Computed values

crystal	space group	system	functional	result
gallium oxide (Ga₂O₃)	R-3	-	an optimally tuned hybrid (PBE-based)	tuned amount of Fock exchange in the short range 24.6 %; spread of the Wannier function used for tuning 1.23 Å²
barium hexafluorostannate (BaSnF₆)	R-3	temperature: 300	HSE06	lattice thermal conductivity along the most conductive direction at room temperature from the Boltzmann transport equation with HSE06 1.09 W/(m·K); mean lattice contribution to the thermal conductivity at room temperature with all elements monoisotopic (Boltzmann equation, HSE06) 1.01 W/(m·K); 4ph share of the total scattering rate of heat-carrying phonons at room temperature (HSE06 phonon BTE) 29.7 %; phonon MFP at 50% of cumulative κL at room temperature from the HSE06 Boltzmann transport equation 1.5 nm; phonon thermal conductivity along a at room temperature from the BTE with HSE06 force constants 0.98 W/(m·K); bb component of the lattice thermal conductivity tensor at room temperature (BTE with HSE06 force constants) 0.98 W/(m·K)
GaAgGeSiP₄	I-4	-	r²SCAN	computed lowest direct bandgap 1.23 eV
Os₂Pa	P6₃/mmc	-	r²SCAN	Fermi velocity vF 1.85 10⁵ m/s
Nb₂Ti₂CN₃	R-3m	-	r²SCAN	ρ_calc 6.77 g/cm³; formation energy ΔEcp relative to the most competing phases 57 meV per atom; cohesive energy Ec 6.94 eV per atom; electronic density of states at the Fermi level N(EF) 0.39 per eV per atom
In₃AuPt₂Zr₃Li₂	I-4m2	-	HSEsol	magnetic moment 0.0 μB/atom
ordered Ba₀.₅Ca₁.₅ScTaO₆	Pn-3	-	r²SCAN	E_f -3.5 eV per atom
RuNbB (001) surface	Pmma	-	r²SCAN	surface energy per unit area 3.1 J/m²
L10 NiFe	-	-	r²SCAN	modulus of elasticity in shear 83 GPa; E 219 GPa
KSbS2	C2/c	-	the Bethe-Salpeter equation (on r2SCAN's bands)	Bethe-Salpeter binding energy Eb of the first singlet exciton 0.309 eV; energy offset ΔE of the lowest optically bright exciton from the lowest singlet state 153 meV; offset above S1 of the lowest singlet exciton that is not optically dark 153 meV; total oscillator strength per unit volume of the lowest-energy bright exciton 0.34 per nm³; polarization-maximized oscillator strength of the lowest bright excitonic transition 1.0 per nm³; exciton singlet–triplet splitting 131.4 meV
ordered CaGe₀.₂₅Si₀.₇₅N₂	P-4	-	r2SCAN with the gap of HSE06, with independent particles	largest principal refractive index in the long-wavelength limit 2.13; oscillator energy in the single-oscillator model of refractive index dispersion 8.9 eV
Zr₂Be₂Ba₄NaB₆O₁₈ICl₂	P4₂nm	-	PBEsol	bulk modulus 55 GPa